DFT results

When Cu at an interstitial site (Cu(i)) in Cd2GeTe4 (I-4) is calculated with r2SCAN+rVV10, the binding energy of one added Cu atom is -0.53 eV, the volume that one added Cu atom takes up is 19.1 Å³ and the change of the cell's net moment with one Cu atom added is 0.00 μB.